First-principles data

[PBEsol on HSE06 geometries] α-aluminium oxide (#167), substitutional Cr impurity at the Al site (Cr(Al)), charge +1, spin 1, about C1 symmetry, nucleus: Cr with 6 O at 1.84 to 1.96 Å, part of the defect and with the most spin (remark: not checked against measurements): CQ(⁵³Cr) = -34.5 MHz